DFT results

When substitutional B on the C site (B$_{\mathrm{C}}$) in Si$_2$CGe [P$\bar{4}$m2, #115] (1 in 8) is calculated with GFN1-xTB (tight binding), the D(E) averaged from about 0.4 eV below to about 0.4 eV above E$_F$ is 0.205 states/eV per atom.
When the (10-10) surface of PdNiSi [P-62m] (10.7 Å film) is calculated with r2SCAN, the theoretical band gap is 0.0 eV.
When tetragonal indium monotelluride [I4/mcm, #140] is calculated with MACE-MPA-0 (machine-learned potential), the formation energy from the elements is -0.3 eV/atom. Experimentally, it has a formation enthalpy of -17.2 kcal/mol (298 K).
We ran r2SCAN on substitutional Co on the In site (Co$_{\mathrm{In}}$) (6-fold site) in CuIn$_5$Se$_8$ [I$\bar{4}$m2, #119] (1 in 10) and found that its lattice parameter a is 7.878 Å, its lattice constant c is 11.12 Å, its avg. dopant–NN distance (6 neighbors) is 2.480 Å and its per-atom volume change ΔV/V$_0$ is -3.412 %.
We ran PBE on Li$_2$BiNbO$_6$ [R$\bar{3}$, #148] and found that its lattice parameter a is 5.266 Å and its lattice constant c is 14.48 Å.
When rhombohedral BiAlO$_3$ (11$\bar{2}$0) [R3c, #161] (5.4 Å film) is calculated with r2SCAN, the theoretical minimum vertical band gap is 3.033 eV.
When SnSi$_2$CGe$_2$ [P3m1, #156] is calculated with LDA, the B$_0$ is 98 GPa.
We ran r2SCAN on substitutional C on the N site (C$_{\mathrm{N}}$) in rock-salt hafnium nitride (1 in 27) and found that its D(E) averaged from about 0.4 eV below to about 0.4 eV above E$_F$ is 0.262 states/eV per atom.
We ran PBE on a neutral Si-on-C antisite defect (Si$_{\mathrm{C}}$) in TaSiCSn [Pmm2, #25] (32-atom cell) and found that its greatest distance moved by any host atom is 1.058 Å.
When fcc palladium is calculated with LDA (remark: doubtful: the average over energy may be far from the value at the Fermi level itself, and can even change the other way), the D(E) averaged from about 0.2 eV below to about 0.2 eV above E$_F$ is 2.060 states/eV per atom.
When Al$_4$P$_3$As (010) [Cm, #8] (3.9 Å film) is calculated with r2SCAN, the ionization energy is 6.2 eV.
When TiSiC$_2$ (11$\bar{2}$0) [P3m1, #156] (6.5 Å film) is calculated with PBEsol, the ionization energy is 4.3 eV.
We ran PBE on MgAl [Pmma] and found that its D(E) averaged from about 0.4 eV below to about 0.4 eV above E$_F$ is 0.405 states/eV per atom, its highest zone-center phonon frequency of the computed cell is 294.3 cm^-1 and its ΔH$_{mix}$ from the P63/mmc end members Mg and Al is -2.365 meV atom⁻¹.
When CSi$_3$ [P$\bar{4}$m2, #115] is calculated with PBEsol, the lattice parameter a is 3.413 Å and the lattice constant c is 5.007 Å.
We ran LDA on PtSTe [P3m1] (remark: doubtful: it includes the strain energy of another functional's geometry) and found that its formation energy from the elements is -0.4 eV/atom.
We ran HSE06 on zinc-blende cadmium telluride (110) [F$\bar{4}$3m, #216] (11.7 Å film) and found that its theoretical minimum vertical band gap is 2.010 eV. As measured, bulk CdTe (F-43m) has a band gap of 1.44 eV (298 K).